Simulation summary

Ba2Pt5Ga4 in Fmmm, Zn-for-Ga substitution (Zn_{Ga}), 1 in 12
functional: PET-OMat-S (machine-learned potential)
substitution energy: 0.30 eV

HfNiGa in P-62m, Li substituting for Ga, 1 in 9
functional: DFT-HSE06
remark: doubtful: it includes the strain energy of another functional's geometry
substitution energy: 1.79 eV

Yb2CN2O2 in P-3m1, Se-for-N substitution (Se_{N}), 1 in 8
functional: DFT-HSE06
remark: doubtful: it includes the strain energy of another functional's geometry
substitution energy: 0.58 eV

Al8PAs6Sb in Pmm2, Si substituting for P, 1 in 4
functional: TM
remark: doubtful: it includes the strain energy of another functional's geometry
substitution energy: 2.23 eV